We ran PW6B95-D3(BJ)//ωB97X-D3(BJ) on the gas-phase protolysis Pt(CH3)2(cod) + (CH3)3CNH2 → Pt((CH3)3CNH)(CH3)(cod) + CH4 (cod: 1,5-cyclooctadiene) (remark: the same calculation in ωB97M-V missed its lab check on transition metals' reaction enthalpies) and found that its ΔH_rxn at 298 K is -6.7 kJ mol⁻¹.
When a shorted metal-ferroelectric-metal structure of Pca2_1 Hf0.5Zr0.5O2(001) with W(110) as top and bottom electrodes (8 cation planes thick, ordered alloy, bcc W strained to fit the film, abrupt single-domain model, polarization counted from cubic fluorite, with 1/2 O removed and 1/2 F added for each outermost cation at its top interface, at the bottom electrode) is calculated with LDA on r²SCAN+rVV10 geometries (remark: the same calculation in r2SCAN+rVV10 missed its lab check; includes any change in the interface's bonding), the change in electron barrier height on polarisation reversal (pointing away from the electrode minus towards it) is -0.42 eV.
When polar orthorhombic (Pca21) Hf0.25Zr0.75O2 with Gd on 6.25% of the cation sites and compensating vacancies on 1.56% of the O sites (stress-free, one quasi-random Zr23Hf7Gd2O63 cell, single domain, axis 1 the long one and 3 along the polarization as counted from fluorite) is calculated with LDA (remark: not checked against measurements), the elastic modulus C44 is 83 GPa, the elastic modulus C55 is 82 GPa and the elastic modulus C66 is 117 GPa.
When Hf on Ge's site next to Si on Ge's site in alpha-quartz GeO2 (P3121) (charge 0, C1 symmetry, local vibrational mode: the 3rd highest of 9, mainly a stretch of O-Si) is calculated with r²SCAN (remark: its lab check passed, but had no case like this; may lie within the host's longitudinal optical band), the Δω_harm (²⁸Si→³⁰Si at defect Si) is -5.6 cm⁻¹.
When a Si atom (bonded to 1 P at 2.33 Å, 2 Si at 2.37 to 2.39 Å and 1 Ge at 2.41 Å; bonded to the added P; 4.5 Å into the Si0.75Ge0.25 from the Si0.75Ge0.25/SiO2 interface at the channel's upper face) at P on Si's site with added H (charge 0; 1.9 Å into the Si0.75Ge0.25 from the Si0.75Ge0.25/SiO2 interface at the channel's upper face) in a stack of HfO2/SiO2 on strained Si0.75Ge0.25(001) with the in-plane lattice constant of Si is calculated with r²SCAN ΔSCF on HSE06 geometries (remark: atoms' shifts narrowly missed their lab check; one small model of the interface; the alloy is an ordered stand-in; the frozen core made Si's shifts 12% too large in test molecules), the change in the same atom's Si 2p binding energy on introducing the defect is 0.54 eV.
When the band of the O-H stretch of OH bonded to Al (4 modes per cell) at the reacting site before the step O-H* + HfCl4 → O-HfCl3* + HCl on hydroxylated α-Al2O3(1-102), with 4.1 terminal OH and 4.1 bridging OH per nm² (1.2 nm² cell) is calculated with PBEsol, the average bond length for the stretching mode is 0.968 Å.
When a Zn atom (neighbours O at 1.83, 1.90 and 1.92 Å; nearest metal Zn at 2.84 Å; 2.75 Å from the defect) at an O vacancy (charge +2; the missing O was bonded to 2 In and 2 Zn; nearest metals Zn at 1.8 Å, In at 2.3 Å, In at 2.3 Å, Zn at 2.8 Å and Ga at 3.3 Å) in amorphous 1:1:2 indium-gallium-zinc oxide is calculated with HSE06 ΔSCF on r²SCAN geometries (remark: not checked against measurements; a learned potential made the glass; without the cell's charged background, about 0.2 eV higher per unit of positive charge), the core-electron binding energy shift ΔCEBE of Zn 2p from the Zn mean in the defect-free film is 0.80 eV.
When the etch step (*Ge)2(*SiCl)SiCl + Cl(g) → (*Ge)(*SiCl)SiCl2 + *Ge• (Cl• breaking the Si-Ge back bond, from the Si side; Ge in place of two of the site's Si neighbours) on Si(100)-(2×1), with one Cl on each dimer atom (1.18 nm² cell) is calculated with HSE06-D3(BJ)//r²SCAN+rVV10 (remark: not checked against measurements; its electronic state is in doubt; without the halogen atom's spin-orbit coupling), the ΔE from the separated reactants to the product is -1.49 eV.